DFT results

formula & space group & case & method & phonon frequency below which 50% of the heat is carried for a grain size of 100 nm [1/cm] & phonon frequency below which 90% of the heat is carried for a grain size of 100 nm [1/cm] \\
\hline
EuNaGeO$_4$ & Pnma & calculated at 600 K & DFT (r2SCAN) & 58 & 154 \\
LuYO$_4$ & Cm & calculated at 300 K & DFT (r2SCAN) & 101 & 229 \\
ordered HgSn$_{0.5}$Si$_{0.5}$P$_2$ & I-4 & calculated at 600 K & DFT (r2SCAN) & 33 & 115 \\
V$_2$TiSe$_4$ & C2/m & calculated at 300 K & DFT (r2SCAN) & 73 & 153 \\
layered antiperovskite Li7O2Br3 & I4/mmm & at 300 K & DFT (r2SCAN) & 78 & 366 \\
sodium hexachloromolybdate(III) & P-31c & calculated at 300 K & r2SCAN+U+rVV10 & 34 & 127 \\
Er$_2$OS$_2$ & P2$_1$/c & calculated at 600 K & DFT (r2SCAN) & 53 & 164 \\
CoSr$_2$Si$_2$O$_7$ & P-42$_1$m & calculated at 300 K & r2SCAN+U & 58 & 194 \\
Ba2P2TeO9 & P-1 & at 600 K & DFT (r2SCAN) & 39 & 234 \\
lithium yttrium double tungstate & P2/c & calculated at 300 K & DFT (r2SCAN) & 66 & 418 \\
CrSrP$_2$O$_7$ & P2$_1$/c & calculated at 300 K & r2SCAN+U & 62 & 211 \\
ZnPbF$_6$ & R-3 & calculated at 300 K & DFT (r2SCAN) & 52 & 139 \\
WCu$_2$Te$_4$ & P-42m & calculated at 600 K & r2SCAN+rVV10 & 34 & 85 \\
BaCaTi2O6 & Amm2 & at 300 K & DFT (r2SCAN) & 95 & 379 \\
MnAsS$_4$ & C2/m & calculated at 600 K & r2SCAN+rVV10 & 88 & 177 \\
titanium(III) oxybromide & Pmmn & calculated at 600 K & r2SCAN+U+rVV10 & 110 & 544 \\